Calculated properties

| Crystal | Symmetry | Functional | Result |
|---|---|---|---|
| C9H13N3OSSn | P21 | r2SCAN+rVV10 | 3p orbital population per S atom (occupied states) 3.7; centre of gravity of the occupied S 3p states with respect to the top of the valence band -3.65 eV |
| Ag2CdSnSe4 | I-42m | r2SCAN+rVV10 | 5p orbital population per Sn atom (occupied states) 2.0; 4p orbital population per Se atom (occupied states) 4.8; centre of gravity of the occupied Se 4p states with respect to the top of the valence band -2.90 eV |
| zinc aluminum sulfide (ZnAl2S4) | Fd-3m | r2SCAN | 3d orbital population per Zn atom (occupied states) 10; centre of gravity of the occupied Zn 3d states with respect to the top of the valence band -6.14 eV; 3p orbital population per Al atom (occupied states) 1.7; 3p orbital population per S atom (occupied states) 4.9; centre of gravity of the occupied S 3p states with respect to the top of the valence band -2.44 eV |
| C6H10Br2HgN2S4 | P-1 | r2SCAN+rVV10 | 2p orbital population per N atom (occupied states) 3.6; centre of gravity of the occupied N 2p states with respect to the top of the valence band -5.92 eV; 1s orbital population per H atom (occupied states) 0.6; centre of gravity of the occupied H 1s states with respect to the top of the valence band -5.85 eV; 5d orbital population per Hg atom (occupied states) 10; centre of gravity of the occupied Hg 5d states with respect to the top of the valence band -5.59 eV |